Simulation summary

Lu2V2O7 in P-1
functional: r²SCAN+U
density: 6.10 g/cm³
energy above competing phases: 58 meV/atom

TiV₃ in Cmmm
functional: r2SCAN
density: 5.75 g/cm³
energy above competing phases: 70 meV/atom
cohesive energy: 4.62 eV/atom
states at Fermi level: 1.28 per eV per atom

RbHg₂In₄ in Cmmm
functional: r²SCAN+rVV10
density: 7.97 g/cm³
energy above competing phases: 18 meV/atom
cohesive energy: 2.01 eV/atom
states at Fermi level: 0.34 per eV per atom

AgAlSeS in I2₁2₁2₁
functional: r2SCAN
density: 4.47 g/cm³
energy above competing phases: 4 meV/atom
cohesive energy: 3.81 eV/atom

sulvanite-type Cu₃NbS₄
functional: r2SCAN
density: 4.14 g/cm³
energy above competing phases: -59 meV/atom

NiVO₃ in P1̄
functional: r²SCAN+U
density: 5.33 g/cm³
energy above competing phases: 12 meV/atom

Ba₂PdGa₇ in P4mm
functional: r2SCAN
density: 6.51 g/cm³
energy above competing phases: 10 meV/atom
cohesive energy: 3.36 eV/atom
states at Fermi level: 0.37 per eV per atom

NdCu₃Fe₄O₁₂ in Im3̄
functional: r2SCAN
density: 6.36 g/cm³
energy above competing phases: -9 meV/atom
states at Fermi level: 0.16 per eV per atom